| compound | space group | functional | result |
|---|---|---|---|
| Ca(OH)Cl·4H2O | P-1 | r2SCAN+rVV10 shifted to the HSE06 gap | refractive index at long wavelengths 1.57; electronic permittivity 2.46; refractive index at 589 nm 1.58; birefringence at long wavelengths 0.021; birefringence at 589 nm 0.023; Abbe number 61 |
| Lu2SeS2 | Immm | r2SCAN+rVV10 shifted to the HSE06 gap | refractive index at long wavelengths 2.44; electronic permittivity 5.97; refractive index at 589 nm 2.60; birefringence at long wavelengths 0.113; birefringence at 589 nm 0.152; Abbe number 12 |
| KYbP2O7·2H2O | P21/c | r2SCAN shifted to the HSE06 gap | refractive index at long wavelengths 1.51; electronic permittivity 2.28; refractive index at 589 nm 1.52; birefringence at long wavelengths 0.017; birefringence at 589 nm 0.018; Abbe number 94 |
| perovskite CuSeO3 | Pnma | r2SCAN shifted to the HSE06 gap | refractive index at long wavelengths 2.10; electronic permittivity 4.42; refractive index at 589 nm 2.18; birefringence at long wavelengths 0.156; birefringence at 589 nm 0.186; Abbe number 18 |
| C13H22O4 | P-1 | r2SCAN+rVV10 shifted to the HSE06 gap | refractive index at long wavelengths 1.57; electronic permittivity 2.46; refractive index at 589 nm 1.58; birefringence at long wavelengths 0.022; birefringence at 589 nm 0.023; Abbe number 75 |
| potassium americium oxide (K6AmO6) | R-3 | r2SCAN shifted to the HSE06 gap | refractive index at long wavelengths 1.81; electronic permittivity 3.28; refractive index at 589 nm 1.90; birefringence at long wavelengths 0.035; birefringence at 589 nm 0.082; onset of direct absorption at 1 per μm 2.26 eV |
| Ca2CmO4 | Pbam | r2SCAN shifted to the HSE06 gap | refractive index at long wavelengths 2.14; electronic permittivity 4.60; refractive index at 589 nm 2.40; birefringence at long wavelengths 0.282; birefringence at 589 nm 0.483; onset of direct absorption at 1 per μm 1.91 eV |
| gadolinium dysprosium bromide (GdDyBr6) | C2 | r2SCAN+rVV10 shifted to the HSE06 gap | refractive index at long wavelengths 1.84; electronic permittivity 3.37; refractive index at 589 nm 1.87; birefringence at long wavelengths 0.029; birefringence at 589 nm 0.032; Abbe number 31 |
| F6FeRb2Sb | I4/mmm | r2SCAN+U shifted to the HSE06 gap | refractive index at long wavelengths 1.64; electronic permittivity 2.68; refractive index at 589 nm 1.71; birefringence at long wavelengths 0.029; birefringence at 589 nm 0.038; onset of direct absorption at 1 per μm 2.15 eV |
| K3Tl(SeO3)2 | P-3 | r2SCAN shifted to the HSE06 gap | refractive index at long wavelengths 1.79; electronic permittivity 3.22; refractive index at 589 nm 1.84; birefringence at long wavelengths 0.109; birefringence at 589 nm 0.123; Abbe number 25 |
| CrO12P3SrTi | R3c | r2SCAN+U shifted to the HSE06 gap | refractive index at long wavelengths 1.76; electronic permittivity 3.09; refractive index at 589 nm 1.79; birefringence at long wavelengths 0.037; birefringence at 589 nm 0.039; Abbe number 29 |
| SSe3Sr4 | P2/c | r2SCAN+rVV10 shifted to the HSE06 gap | refractive index at long wavelengths 2.15; electronic permittivity 4.63; refractive index at 589 nm 2.25; birefringence at long wavelengths 0.001; birefringence at 589 nm 0.000; Abbe number 15 |
| francium sodium americium fluoride (Fr2NaAmF6) | Fm-3m | r2SCAN shifted to the HSE06 gap | refractive index at long wavelengths 1.53; electronic permittivity 2.35; refractive index at 589 nm 1.54; Abbe number 88; onset of direct absorption at 1 per μm 3.70 eV; calculated onset above band gap 0.06 eV |
| anti-Ruddlesden-Popper Sr4Sb2O | I4/mmm | r2SCAN+rVV10 shifted to the HSE06 gap | refractive index at long wavelengths 2.69; electronic permittivity 7.24; refractive index at 589 nm 3.14; birefringence at long wavelengths 0.081; birefringence at 589 nm 0.102; onset of direct absorption at 1 per μm 1.70 eV |
| radium magnesium hydride (RaMg2H6) | P4/mmm | r2SCAN shifted to the HSE06 gap | refractive index at long wavelengths 1.86; electronic permittivity 3.48; refractive index at 589 nm 1.92; birefringence at long wavelengths 0.037; birefringence at 589 nm 0.043; Abbe number 22 |
| C6H10Ag2I2N2S2 | P-1 | r2SCAN+rVV10 shifted to the HSE06 gap | refractive index at long wavelengths 2.06; electronic permittivity 4.26; refractive index at 589 nm 2.26; birefringence at long wavelengths 0.324; birefringence at 589 nm 0.557; onset of direct absorption at 1 per μm 2.27 eV |